Computed values

crystal; case; functional; remark; result
borophosphosilicate glass with three B and two P to 14 Si (modelled as Si28B6P4O75); one CH4 molecule, at one cell's lowest site, centred 2.93 Å from the nearest atom of the undisturbed glass, closest contact H to O 2.55 Å, at rest; r2SCAN+rVV10; the glass is a bond-switching model; "harmonic wavenumber of the guest with the glass held still (7th highest mode) 1320 cm-1; harmonic wavenumber of the guest with the glass held still (8th highest mode) 1320 cm-1; harmonic wavenumber of the guest with the glass held still (9th highest mode) 1310 cm-1; harmonic wavenumber of the guest with the glass held still (10th highest mode) 250 cm-1; harmonic wavenumber of the guest with the glass held still (11th highest mode) 210 cm-1; harmonic wavenumber of the guest with the glass held still (12th highest mode) 150 cm-1"
normal-density SiO₂ continuous random network generated by bond switching; one triplet O2 molecule, energetically preferred site in one glass model, centered 3.07 Å from the nearest atom of the unperturbed network, closest approach O–O at 2.97 Å, guest at rest; r2SCAN+rVV10; "the glass is a bond-switching model; the search can miss sites where the gas takes an electron or reacts"; "harmonic wavenumber of the guest with the glass held still (highest mode) 1630 cm-1; harmonic wavenumber of the guest with the glass held still (2nd highest mode) 110 cm-1; harmonic wavenumber of the guest with the glass held still (3rd highest mode) 90 cm-1; harmonic wavenumber of the guest with the glass held still (4th highest mode) 70 cm-1; harmonic wavenumber of the guest with the glass held still (5th highest mode) 60 cm-1; harmonic wavenumber of the guest with the glass held still (6th highest mode) 40 cm-1"
amorphous Si₄₆N₃₂C₂₆H₂₈ (SiCN:H, [H] = 21 at.%); one Ne atom, static geometry at the minimum-energy site of one simulation cell, centre 2.6 Å from the closest atom of the guest-free glass, closest contact Ne···H = 2.61 Å; r2SCAN+rVV10; the glass is a bond-switching model; "harmonic wavenumber of the guest with the glass held still (highest mode) 80 cm-1; harmonic wavenumber of the guest with the glass held still (2nd highest mode) 60 cm-1; harmonic wavenumber of the guest with the glass held still (3rd highest mode) 40 cm-1"
Ta₃N₅ in the amorphous state; one H2O molecule, static geometry at the minimum-energy site of one simulation cell, centre 2.36 Å from the closest atom of the guest-free glass, closest contact H···N = 1.85 Å; r2SCAN+rVV10; "a learned potential made the glass; bonds of the glass change; for the intact gas, which may also react with the glass"; "harmonic wavenumber of the guest with the glass held still (highest mode) 3100 cm-1; harmonic wavenumber of the guest with the glass held still (2nd highest mode) 3080 cm-1; harmonic wavenumber of the guest with the glass held still (3rd highest mode) 1530 cm-1; harmonic wavenumber of the guest with the glass held still (4th highest mode) 960 cm-1; harmonic wavenumber of the guest with the glass held still (5th highest mode) 840 cm-1; harmonic wavenumber of the guest with the glass held still (6th highest mode) 620 cm-1"